Computed values

Q: What does r²SCAN give for Ag diffusion along the (11-22)[1-100] symmetric tilt grain boundary in hcp Ru (remark: this method missed its lab check)?
A: The migration energy of the Ag–vacancy pair on Ru sites along [1$\bar{1}$00] is 2.17 eV and the migration energy of the Ag–vacancy pair on Ru sites along [11$\bar{2}$$\bar{3}$] is 1.65 eV.